F at the Σ7 (321)[-111] symmetric tilt grain boundary in fcc Cu, 1.05 solute atoms per nm² by RPBE (remark: the same calculation in r2SCAN missed its lab check) => segregation energy from its most stable site in bulk Cu (negative if bound) (most stable site) -0.88 eV